Task: estimate the r2SCAN ΔSCF on r2SCAN+rVV10 geometries result for a surface Zn atom (bonded to H and 3 O; 3.4 Å below the adsorbate-free surface's top heavy atom) beside intact adsorbed SiHCl3 on amorphous InGaZnO<sub>4</sub> with a surface OH density of 6.9 nm⁻² (coverage 0.86 per nm²) (remark: its lab check passed, but had no case like this; one small patch, and a learned potential made the glass; the surface is metastable, as it has a lower form; its calibration, in a metal, may not carry over; at best metastable, as a reacted form is lower; a bond of the surface opens).
Answer: Zn 2p3/2 XPS peak position on a binding-energy scale zeroed at the adsorbate-free surface's vacuum level and calibrated with one measured line 1026.09 eV